Calculated properties

PBE+D3 gives Cs2 F6 Pb1 (space group Fm-3m) a ΔH_f of -2.59 eV atom⁻¹. DFT (PBEsol) predicts that Co1 O4 Zn3 (space group Pm) has a ΔH_f of -1.23 eV atom⁻¹. DFT (PBE) gives Hf1 O8 Si2 Sn1 (space group Immm) (remark: doubtful: it includes the strain energy of another functional's geometry) a ΔH_f of -2.39 eV atom⁻¹. r2SCAN+rVV10 predicts that Al2 As1 O8 P1 (space group I-4) (remark: doubtful: it includes the strain energy of another functional's geometry) has a ΔH_f of -2.56 eV atom⁻¹.